First-principles data

* Rb2NaVO4 in #36: HSE06 theoretical direct band gap 5.44 eV
* LaP in P63/mmc: PBE magnetic moment 0.00 Bohr magnetons per atom